Simulation summary

| Compound | Space group | Functional | net magnetic moment μ [μ_B/atom] |
|---|---|---|---|
| Ga2SbSe | I41/amd | r2SCAN+rVV10 | 0.00 |